The (111) facet of BeCl2 (beryllium chloride) in I-43m was studied in DFT-r2SCAN, where its surface energy equals 0.18 J/m².
Within r²SCAN+rVV10, Ge2 I2 Te1 in R-3m is found to have a volume of 31.7 Å³ per atom.